CsSnIClBr [Pmm2, no. 25], superlattice, 2/2 stacking by GGA-PBEsol → mean electron mass 0.27 m_e
MoSTe, ultrathin sheet, parallel-stacked bilayer with Te in the hollow position by PBE+D3(BJ) (remark: doubtful) → electron affinity 5.80 eV
ordered InAs$_{0.5}$P$_{0.5}$ [P$\bar{4}$m2, no. 115] by GFN1-xTB (tight binding) → volume 27.2 Å³/atom
Fe$_{2}$Co$_{2}$N [P4/mmm, no. 123] by GGA-PBEsol (remark: doubtful: it includes the strain energy of another functional's geometry) → energy of formation -0.07 eV/atom
SnZnSe$_{2}$, ultrathin sheet, bilayer, 180° twist, Se on top of Se by LDA (remark: doubtful) → electron affinity 6.07 eV
Ta2WCo [Fm-3m] by MACE-MPA-0 (machine-learned potential) → energy of formation -0.07 eV/atom
GaNiZn$_{2}$Sb$_{2}$ [P$\bar{4}$m2, no. 115], superlattice, 1/1 stacking by GGA-PBEsol → density of states within about 0.4 eV of the Fermi level 0.396 states/eV per atom
AgTaO$_{3}$ [R$\bar{3}$c, no. 167] by r²SCAN → hole mass (harmonic mean over directions) 1.804 m_e